{"compound": "MnPd7", "space_group": "Fm-3m", "method": "r2SCAN", "shear modulus [GPa]": 57, "Young's modulus E [GPa]": 155}
{"compound": "B2 ScRu", "space_group": "Pm-3m", "method": "r2SCAN", "shear modulus [GPa]": 59, "Young's modulus E [GPa]": 156, "experiment": "Young's modulus = 155 GPa (B2)"}
{"compound": "MgInAlTe4", "space_group": "I-4", "method": "r2SCAN", "shear modulus [GPa]": 15, "Young's modulus E [GPa]": 39}
{"compound": "CuAl5S8", "space_group": "F-43m", "method": "r2SCAN", "shear modulus [GPa]": 51, "Young's modulus E [GPa]": 130}